First-principles data

Within LC-ωPBE-D3(BJ)/SMD//B3LYP-D4, the wet-etch step in which aqueous HF2⁻ breaks the Si-Ge bond of the SiGe cluster model SiH2(GeH3)-GeH3 (extra explicit waters: 4, etchant: 1 M, mechanism: associative) (remark: this method missed its lab check; in ωB97M-V/SMD it lies below a neighboring minimum, so is no barrier from that side) is found to have a Gibbs energy of the fourth transition state relative to the separated reactants (H transfer, 25 °C) of 78.7 kJ/mol.
Within r2SCAN-D4/SMD//B3LYP-D4, the aqueous oxidation of the Ge-Si bond in Ge(OH)3-SiH3, a cluster model of SiGe, by peracetic acid with HF (multi-step oxidation pathway, 3 extra explicit waters, 1 mol L⁻¹ pre-associated etchant) (remark: this method missed its lab check) is found to have a Gibbs energy of the fourth transition state relative to the separated reactants (Ge-Si breaks, 25 °C) of 43.3 kJ/mol, a Gibbs energy of the fourth intermediate relative to the separated reactants (with the bond broken and nothing in its place, 25 °C) of -16.6 kJ/mol, a Gibbs energy of the fifth intermediate relative to the separated reactants (with the bond broken and nothing in its place, 25 °C) of -8.5 kJ/mol, a Gibbs energy of the sixth intermediate relative to the separated reactants (with the bond broken and nothing in its place, 25 °C) of -10.5 kJ/mol, a Gibbs energy of the seventh intermediate relative to the separated reactants (with the bond broken and nothing in its place, 25 °C) of 5.6 kJ/mol and a Gibbs energy of the eighth intermediate relative to the separated reactants (with the bond broken and nothing in its place, 25 °C) of -0.3 kJ/mol.